DFT results

- Hf2 N6 Sc3 Y1 [C2/m]: DFT (r2SCAN) L* (CIELAB colour) 41, a* value 65, b* -6, C* value in CIELAB color space 65
- Ca8 Ga2 Pd1 [C2/m]: DFT (r2SCAN) L* (CIELAB colour) 78, a* value 0.00, b* 1, C* value in CIELAB color space 1